Simulation summary

Within DFT (r2SCAN), a (010) slab of Al6WNb (space group C2/m) (slab thickness = 3.9 Å) is found to have a density of states within about 0.2 eV of the Fermi energy of 0.754 states/eV per atom.

A (10-10) slab of GaCo3Sc2 (space group P63/mmc) (slab thickness = 4.3 Å) was studied in HISS, where its density of states within about 0.2 eV of the Fermi energy equals 0.313 states/eV per atom, its spin polarization around the Fermi energy equals -0.59 % and its largest on-site spin moment equals 2.008 μ_B.

Within BEEF-vdW, a (10-10) slab of ZrPo (space group P63/mmc) (slab thickness = 9.8 Å) is found to have a density of states within about 0.2 eV of the Fermi energy of 0.795 states/eV per atom.

A (110) slab of Nb3SiN (space group Cmcm) (slab thickness = 12.5 Å) was studied in HISS, where its density of states within about 0.2 eV of the Fermi energy equals 0.350 states/eV per atom.

La2Ni2Au (space group Cmmm) was studied in hybrid DFT (HSE06), where its density of states within about 0.2 eV of the Fermi energy equals 0.603 states/eV per atom.

Within DFT (r2SCAN), a (110) slab of Al2RhIr (space group Fm-3m) (slab thickness = 4.2 Å) is found to have a density of states within about 0.2 eV of the Fermi energy of 0.615 states/eV per atom.

Within DFT-PBEsol, a (11-20) slab of Zn2AuY3 (space group P-3m1) (slab thickness = 10.0 Å) is found to have a density of states within about 0.2 eV of the Fermi energy of 0.780 states/eV per atom.

Within BEEF-vdW, a (11-20) thin film of SnZnYb (approx. thickness 9 Å, Pb instead of the outermost Sn) is found to have a density of states within about 0.2 eV of the Fermi energy of 0.403 states/eV per atom.

Within DFT (r2SCAN), a (100) thin film of AlAgZr (approx. thickness 11 Å, Zn instead of the outermost Ag) is found to have a density of states within about 0.2 eV of the Fermi energy of 0.508 states/eV per atom.

Mo3Ti3Ge2Si (space group P-62m) was studied in optPBE-vdW, where its density of states within about 0.2 eV of the Fermi energy equals 0.842 states/eV per atom.

Within DFT (r2SCAN), a (001) thin film of AuPtHf2 (~13 Å thick, indexed on the ordered crystal's axes) is found to have a density of states within about 0.2 eV of the Fermi energy of 0.557 states/eV per atom.

Within DFT-PBEsol, Pd3CrTi4 (space group P4/mmm) is found to have a density of states within about 0.2 eV of the Fermi energy of 1.167 states/eV per atom, a G_VRH of 46.54 GPa, a polycrystalline Young's modulus (Hill) of 128.1 GPa, a stiffness matrix element C11 of 220.5 GPa, a stiffness matrix element C12 of 129.2 GPa and a stiffness matrix element C13 of 160.5 GPa.

A (110) slab of Al2PdPt2Zr3Mg (space group Amm2) (slab thickness = 6.9 Å) was studied in r²SCAN+SOC, where its density of states within about 0.2 eV of the Fermi energy equals 0.711 states/eV per atom.

Within DFT (r2SCAN), a (10-11) thin film of Rh2Cr2C (~9 Å thick, indexed on the ordered crystal's axes) (remark: doubtful) is found to have a density of states within about 0.2 eV of the Fermi energy of 0.842 states/eV per atom, a spin polarization around the Fermi energy of 8.36 % and a largest on-site spin moment of 2.318 μ_B.

A (010) slab of AgPtLa2Mg4 (space group Amm2) (slab thickness = 8.8 Å) was studied in DFT-PBEsol, where its density of states within about 0.2 eV of the Fermi energy equals 0.745 states/eV per atom.

A (10-10) slab of NiHfGe (space group P63mc) (slab thickness = 14.0 Å) was studied in DFT-PBEsol, where its density of states within about 0.2 eV of the Fermi energy equals 0.482 states/eV per atom.

The (11-20) surface of BaRh2Zn (space group R-3m) (11.1 Å film) was studied in DFT (r2SCAN), where its density of states within about 0.2 eV of the Fermi energy equals 0.848 states/eV per atom.

Within DFT (LDA), a (11-20) slab of AlFeMnMoV (space group R3m) (slab thickness = 8.1 Å) is found to have a density of states within about 0.2 eV of the Fermi energy of 0.917 states/eV per atom.

A (010) slab of Co2NbB2 (space group Cmc21) (slab thickness = 19.0 Å) was studied in vdW-DF3-opt1, where its density of states within about 0.2 eV of the Fermi energy equals 0.732 states/eV per atom.

A (100) slab of ZnNi2Ca2 (space group Immm) (slab thickness = 8.2 Å) was studied in r²SCAN-L, where its density of states within about 0.2 eV of the Fermi energy equals 0.582 states/eV per atom.

A (101) slab of GaRuSr (space group P4/nmm) (slab thickness = 3.8 Å) was studied in DFT (r2SCAN), where its density of states within about 0.2 eV of the Fermi energy equals 0.476 states/eV per atom.

Fe2PtAl3 (space group P4/mmm) was studied in SOGGA, where its density of states within about 0.2 eV of the Fermi energy equals 0.728 states/eV per atom, its spin polarization around the Fermi energy equals -44.49 % and its largest on-site spin moment equals 0.298 μ_B.

Within DFT-PBEsol, the (10-10) surface of ZrOsAs (space group P-62m) (22.7 Å film) is found to have a density of states within about 0.2 eV of the Fermi energy of 0.578 states/eV per atom.

Within MS-B86bl, a (10-10) slab of InPd2La3Mg3 (space group P-62m) (slab thickness = 19.6 Å) is found to have a density of states within about 0.2 eV of the Fermi energy of 0.784 states/eV per atom.

Within hybrid DFT (HSE06), Al6Ag (space group R-3m) is found to have a density of states within about 0.2 eV of the Fermi energy of 0.304 states/eV per atom.

Within DFT (LDA), the (100) surface of Mo2RuNi (space group I4/mmm) (7.6 Å film) is found to have a density of states within about 0.2 eV of the Fermi energy of 0.926 states/eV per atom.

Within r²SCAN+SOC, TiZrGe (space group I4/mmm) is found to have a density of states within about 0.2 eV of the Fermi energy of 0.939 states/eV per atom.

A (11-20) slab of PdTi2N (space group R-3m) (slab thickness = 7.3 Å) was studied in HISS, where its density of states within about 0.2 eV of the Fermi energy equals 0.454 states/eV per atom.

Within DFT (r2SCAN), a (100) slab of CoSi (space group Pnma) (slab thickness = 10.6 Å) is found to have a density of states within about 0.2 eV of the Fermi energy of 0.427 states/eV per atom, a spin polarization around the Fermi energy of -9.11 % and a largest on-site spin moment of 1.347 μ_B.

Within DFT-PBEsol, the (110) surface of MnRhNiAl (space group F-43m) (6.2 Å film) is found to have a density of states within about 0.2 eV of the Fermi energy of 0.738 states/eV per atom, a spin polarization around the Fermi energy of -10.85 % and a largest on-site spin moment of 3.739 μ_B.

Within hybrid DFT (HSE06), a (110) thin film of SnPd (approx. thickness 10 Å, Si instead of the outermost Sn) is found to have a density of states within about 0.2 eV of the Fermi energy of 0.265 states/eV per atom.

Within HISS+SOC, a (10-10) slab of Al3IrCa3Si2 (space group P-62m) (slab thickness = 17.8 Å) is found to have a density of states within about 0.2 eV of the Fermi energy of 0.433 states/eV per atom.